Calculated properties

[r2SCAN] orthorhombic Mo₁₄VTa [Cmmm, orthorhombic]: Mo–Mo nearest-neighbor distance = 2.71 Å, shortest Ta–Mo bond length = 2.73 Å, shortest V–Mo bond length = 2.73 Å
[r2SCAN] Cs4Zn2PbGe [Amm2]: shortest Zn–Ge bond length = 2.39 Å, shortest Zn–Pb bond length = 2.66 Å, shortest Cs–Zn bond length = 3.76 Å, shortest Cs–Ge bond length = 3.90 Å
[r2SCAN] Sr2Rh2Ge [C2/c]: shortest Rh–Ge bond length = 2.49 Å, shortest Sr–Rh bond length = 3.13 Å
[r2SCAN] orthorhombic Ga₆IrRu₅ [Immm, orthorhombic]: shortest Ru–Ga bond length = 2.59 Å, shortest Ir–Ga bond length = 2.61 Å
[r2SCAN] cubic PuMgRa₂O₆ [Fm3̄m, cubic]: shortest Pu–O bond length = 2.08 Å, shortest Mg–O bond length = 2.16 Å, shortest Ra–O bond length = 2.99 Å
[r²SCAN+U] monoclinic PuCs₂I₂Br₄ [C2/m, monoclinic]: shortest Pu–Br bond length = 2.76 Å, shortest Pu–I bond length = 3.00 Å, shortest Cs–Br bond length = 3.90 Å
[r²SCAN+rVV10] monoclinic C₉H₁₈ClN [P2₁, monoclinic]: shortest H–N bond length = 1.06 Å, shortest C–H bond length = 1.09 Å, C–C nearest-neighbor distance = 1.52 Å, shortest H–Cl bond length = 2.01 Å
[r²SCAN+U] triclinic CuKP₃O₉ [P1, triclinic]: shortest P–O bond length = 1.48 Å, shortest Cu–O bond length = 1.95 Å, shortest K–O bond length = 2.71 Å